DFT results

| crystal | case | theory | remark | result |
|---|---|---|---|---|
| cyclo[CH(SiI)CHCHCHCH]* ⟶ cyclo[CH(Si)CHCHCHCH]* + I* on TaSi2(10-12) with Si termination | - | rev-vdW-DF2 | this method missed its lab check; the barrier may be too low, as DFT didn't follow the whole path | E_a from the adsorbed reactant 0.10 eV |
| Al(CH3)Cl2* dissociation into AlCl2* and CH3* on the Al/Ni-terminated NiAl(110) surface | - | optB88-vdW//rev-vdW-DF2 | the same calculation in rev-vdW-DF2 missed its lab check | E_a from the adsorbed reactant 0.73 eV; apparent activation energy relative to the gas-phase reactant -0.85 eV |
| the reaction cyclo[C(CHCH2)CHCHCHCH]* → cyclo[C(CHCH)CHCHCHCH]* + H* on Ru(10-11) | - | r2SCAN+rVV10//rev-vdW-DF2 | the same calculation in rev-vdW-DF2 missed its lab check | E_a from the adsorbed reactant 0.43 eV |
| decomposition of adsorbed Ta(CH3)(NH2)Cl2 to adsorbed Ta(CH3)(NH)Cl2 and adsorbed H on the nitrogen-terminated (10-11) face of ε-TaN | - | RPBE//rev-vdW-DF2 | - | E_a from the adsorbed reactant 1.04 eV |
| reaction HMe-amd* → Me-amd* + H* on Al-terminated θ-CuAl2(001) | HMe-amd: N,N'-dimethylacetamidine, Me-amd: N,N'-dimethylacetamidinate | r2SCAN+rVV10//rev-vdW-DF2 | the same calculation in rev-vdW-DF2 missed its lab check | E_a from the adsorbed reactant 1.09 eV; apparent activation energy relative to the gas-phase reactant -1.23 eV |
| reaction Ru(CH3C(CH)C(CH2)CH3)* → Ru* + CH3C(CH)C(CH2)CH3* on Ru/Si-terminated CsCl-type RuSi(110) | - | rev-vdW-DF2 | this method missed its lab check; a much lower path may exist; an earlier saddle may be higher; only an estimate, as no saddle converged | E_a from the adsorbed reactant 1.76 eV |
| Si(CH3)2(OH)(ads) → Si(CH3)(OH)(ads) + CH3(ads) on W(110) | - | optB88-vdW//rev-vdW-DF2 | the same calculation in rev-vdW-DF2 missed its lab check | E_a from the adsorbed reactant 0.60 eV |
| dissociation of adsorbed NH2NH into adsorbed NH2N and H on Rh(211) | - | RPBE//rev-vdW-DF2 | - | E_a from the adsorbed reactant 1.09 eV |
| reaction MoBr* → Mo* + Br* on Si-terminated tetragonal MoSi2(112) precovered with 7.3 Si per nm² | simulation cell of 1.24 nm² in the surface plane | optB88-vdW//rev-vdW-DF2 | the same calculation in rev-vdW-DF2 missed its lab check on clean surfaces' barriers; the search may have missed a lower arrangement of the layer; only an estimate, as no saddle converged | E_a from the adsorbed reactant 0.39 eV; transition-state energy relative to that on the clean surface, both referenced to the gas phase -0.42 eV |
| N2H4* dissociation to 2 NH2* on Cu(111) | - | RPBE//rev-vdW-DF2 | - | E_a from the adsorbed reactant 0.98 eV; apparent activation energy relative to the gas-phase reactant 0.78 eV |
| SiBrCH3* dissociation to SiCH3* + Br* over Si-terminated TiSi(210) (lattice constants b < c < a) | - | RPBE//rev-vdW-DF2 | - | E_a from the adsorbed reactant 0.37 eV |
| CCO(a) → CO(a) + C(a) on the iridium (211) surface | - | optB88-vdW//rev-vdW-DF2 | the same calculation in rev-vdW-DF2 missed its lab check | E_a from the adsorbed reactant 0.31 eV |
| the reaction Al(Me-amd)(CH3)2* → Al(Me-amd)(CH3)* + CH3* on Al-terminated RuAl(100) | Me-amd: N,N'-dimethylacetamidinate | optB88-vdW//rev-vdW-DF2 | the same calculation in rev-vdW-DF2 missed its lab check | E_a from the adsorbed reactant 0.93 eV; apparent activation energy relative to the gas-phase reactant -1.01 eV |
| the reaction CH3CHCH2* → CH3CHCH* + H* on Si-terminated C49-TiSi2(021) (axes a < c < b) | - | optB88-vdW//rev-vdW-DF2 | the same calculation in rev-vdW-DF2 missed its lab check; the barrier may be too low, as DFT didn't follow the whole path | E_a from the adsorbed reactant 0.90 eV; apparent activation energy relative to the gas-phase reactant -0.19 eV |
| loss of one Br atom from adsorbed SiBrI3 to the surface, forming SiI3* and Br*, on Si-terminated WSi2(112) in the tetragonal phase | - | RPBE//rev-vdW-DF2 | an adsorbate has partly split; the barrier may be far too high, as the path may not begin at the reactant's lowest pose; the saddle is mainly another motion than the bond's breaking; further bonds break past the saddle | E_a from the adsorbed reactant 0.86 eV |
| dissociation of adsorbed CCO into adsorbed C2 and O on Mo(110) | - | optB88-vdW//rev-vdW-DF2 | the same calculation in rev-vdW-DF2 missed its lab check | E_a from the adsorbed reactant 0.52 eV |
| reaction Ti(N(CH3)2)* → Ti* + N(CH3)2* on Al-terminated γ-TiAl(110) | - | rev-vdW-DF2 | this method missed its lab check | E_a from the adsorbed reactant 1.03 eV |
| CCHCC* dissociation into CHC* and C2* on the Al/Ir-terminated IrAl(110) surface | - | RPBE//rev-vdW-DF2 | - | E_a from the adsorbed reactant 1.24 eV |
| reaction Ti(Cp)* → Ti(cyclo[CCHCHCHCH])* + H* on N/Ti-terminated TiN(100) | - | r2SCAN+rVV10//rev-vdW-DF2 | the same calculation in rev-vdW-DF2 missed its lab check | E_a from the adsorbed reactant 1.43 eV |
| Rh(C2H5)F2* dissociation into RhF2* and C2H5* on the Al/Rh-terminated RhAl(110) surface | - | RPBE//rev-vdW-DF2 | - | E_a from the adsorbed reactant 1.45 eV |
| CH3C(CH)NCCHN* dissociation into CH3C(CH)NC* and HCN* on the Co/Si-terminated CoSi(100) surface | - | optB88-vdW//rev-vdW-DF2 | the same calculation in rev-vdW-DF2 missed its lab check | E_a from the adsorbed reactant 1.20 eV |
| elementary step Al(CH3)2Cl2* + * → Al(CH3)Cl2* + CH3* on Al-terminated Al3Ta(110) | - | r2SCAN+rVV10//rev-vdW-DF2 | the same calculation in rev-vdW-DF2 missed its lab check; a lower path, on which other bonds change too, may exist | E_a from the adsorbed reactant 1.15 eV |
| PF* dissociation to F* and P* on the Al/Co-terminated CoAl(110) surface | - | r2SCAN+rVV10//rev-vdW-DF2 | the same calculation in rev-vdW-DF2 missed its lab check; the saddle is mainly another motion than the bond's breaking; the slab's lower magnetic state isn't used | E_a from the adsorbed reactant 0.34 eV |
| cyclo[CH(SiCl3)CHCHCHCH](ads) → C5H5(ads) + SiCl3(ads) over Si-terminated Mo3Si (110) | - | RPBE//rev-vdW-DF2 | the reactant is unbound in this method, so this means little | E_a from the adsorbed reactant 0.91 eV |